Computed values

compound, space group, system, theory, remark, workfunction [eV]
YPd6Zn5, Cmmm, "(010) surface, 6.2 Å film", HSE06 hybrid DFT, -, 4.26
Ta₇Cr₆, R3̄m, "(101̄1)-oriented surface, 12.6 Å thin film", HSE06 hybrid DFT, -, 4.09
Ta₃Ni₂, I4/mmm, "(110)-oriented surface, 6.7 Å thin film", DFT-LDA, -, 4.80
Mg₄TiPt₅, P4/mmm, "(110)-oriented surface, 8.3 Å thin film", v2-sregTM, -, 4.24
Ti5FeN6, C2/m, "(010) surface, 8.9 Å film", HSE12s, not the ground state; doubtful: this k-mesh is coarse for a metal, 3.31
CaNiCN, P4/nmm, "(100)-oriented surface, 10.3 Å thin film", DFT-LDA, -, 3.25
Ag₄CuAl₃, P2/m, "(110)-oriented surface, 12.3 Å thin film", r²SCAN+D4+SOC, -, 4.55
Ba₄CaAg, P4/mmm, "(110)-oriented surface, 8.7 Å thin film", r2SCAN meta-GGA, -, 2.29
Y₆CoCu₅, Immm, "(001)-oriented surface, 7.2 Å thin film", r²SCAN+rVV10, -, 3.31
InBi2Se4, R-3m, "sheet, 1 layer", LDA+SOC, -, 4.94
CoNi4Cu, P4/mmm, "(101) surface, 4.8 Å film", HSE06 hybrid DFT, doubtful, 4.13
HfPtSi, P2₁/m, "(010)-oriented surface, 7.8 Å thin film", HSE06 hybrid DFT, -, 4.56
W7Co6, R-3m, "(10-11) surface, 12.2 Å film", vdW-DF3-opt1, -, 4.80
MnAu₃, I4/mmm, "(100)-oriented surface, 8.0 Å thin film", DFT (PBEsol), -, 4.89
CoCuIn₃, P3m1, "(112̄0)-oriented surface, 4.4 Å thin film", HSE06 hybrid DFT, -, 4.14
MgPtIn, -, "(110)-oriented film, thickness t ≈ 11 Å", HSE06 hybrid DFT, -, 4.00
V₄WRu, Cmmm, "(100)-oriented surface, 6.3 Å thin film", DFT (PBEsol), -, 4.81
Pd₅Sn, C2/m, "(010)-oriented surface, 8.0 Å thin film", r2SCAN meta-GGA, -, 4.81
Ru2CuAl3, P4/nmm, "(100) surface, 10.6 Å film", DFT (PBEsol), -, 4.89
ZrIr4Sn6, I-42m, "(001) surface, 14.4 Å film", SOGGA, -, 4.55
GeSi₃C, R3̄m, "(112̄0)-oriented surface, 5.4 Å thin film", HISS, -, 4.88
Ir4Al, -, "(100) film, about 9 Å thick ({310} on the underlying cubic axes)", BEEF-vdW, -, 5.09
Ni3C, P6322, "(11-20) surface, 11.3 Å film", HISS, -, 4.70
Co₃Ni₂, R3̄m, "(101̄1)-oriented surface, 6.3 Å thin film", DFT-LDA, -, 4.75